Measurements on unstrained HfO2 (monoclinic, P21/c) find a band gap of 5.7 eV. anatase hafnium oxide (+2% axial strain along [001] at fixed cross-section) was studied in HSE06, where its calculated electronic band gap equals 6.14 eV.